With r²SCAN, we obtain for neutral V_{Pt} (8-fold site) in BaPt4Al6 [P-6m2, #187] (33-atom simulation cell, with respect to the elemental phases) a defect formation energy of 2.89 eV. Calculations on a neutral Li interstitial in LaGaOSe2 [Pca21] (40-atom cell, from the pure elements) with MS1 (remark: doubtful: it includes the strain energy of another functional's geometry) yield a defect formation energy of -0.22 eV. With PET-MAD-S 1.6 (machine-learned potential), we obtain for neutral Ti_{Nb} (site 2 of 2) in TiNb [I4/mmm, #139] (Ti-rich limit, 32-atom supercell) a defect formation energy of 0.27 eV. With r2SCAN+D3(BJ), we obtain for neutral V_{Bi} in Sc5Bi4Te [I4/m, #87] (30-atom simulation cell, with respect to the elemental phases) a defect formation energy of 3.42 eV. Calculations on neutral Ta_{Pt} in TaSn2Pt2Se10 [P-3m1, #164] (45-atom simulation cell, with respect to the elemental phases) with PET-MAD-S 1.6 (machine-learned potential) (remark: doubtful: it includes the strain energy of another functional's geometry) yield a defect formation energy of -0.58 eV. Calculations on neutral N_{i} in W2Ir3Zn [P4/mmm, #123] (24-atom simulation cell, with respect to the elemental phases) with r²SCAN yield a defect formation energy of 0.91 eV. Calculations on neutral V_{Ni} (site 1 of 2) in Ni6InSb [P-6m2, #187] (24-atom simulation cell, with respect to the elemental phases) with HSE06 (remark: doubtful: it includes the strain energy of another functional's geometry) yield a defect formation energy of 0.78 eV. With PET-OMat-S (machine-learned potential), we obtain for neutral V_{Cu} (site 1 of 2) in ZrCu6Ga6 [C2/m, #12] (26-atom simulation cell, with respect to the elemental phases) a defect formation energy of 0.70 eV. With rVV10, we obtain for neutral H_{i} in CrI3 [P-31m, #162] (Cr-rich limit, 24-atom supercell) a defect formation energy of 1.21 eV. With MACE-MPA-0 (machine-learned potential), we obtain for neutral O_{i} in LiScPb2O6 [R3, #146] (40-atom simulation cell, with respect to the elemental phases) a defect formation energy of 0.96 eV. With PET-OMat-S (machine-learned potential), we obtain for a neutral Zn-on-Rh antisite in MgRh4Zn2Ge [P4/mmm] (32-atom cell, from the pure elements) a defect formation energy of 0.93 eV. With PBEsol, we obtain for neutral Si_{Ge} (site 4 of 4) in GeSiC [P1, #1] (48-atom simulation cell, with respect to the elemental phases) a defect formation energy of -0.54 eV. With r²SCAN, we obtain for a neutral Si vacancy in Ti2PdSi2 [P4/mbm] (30-atom cell, from the pure elements) a defect formation energy of 2.60 eV. Calculations on neutral O_{i} in Ga6N5Sb [Pm, #6] (24-atom simulation cell, with respect to the elemental phases) with rMS-RPBEl (remark: doubtful: it includes the strain energy of another functional's geometry) yield a defect formation energy of -0.47 eV. Calculations on neutral V_{W} (4-fold site) in YAgW2O8 [C2/m, #12] (24-atom simulation cell, with respect to the elemental phases) with PBEsol yield a defect formation energy of 15.78 eV. Calculations on neutral Rh_{Sn} in YRh5SnP2 [P4/mmm, #123] (36-atom simulation cell, with respect to the elemental phases) with r2SCAN+rVV10 (remark: doubtful: it includes the strain energy of another functional's geometry) yield a defect formation energy of 3.01 eV.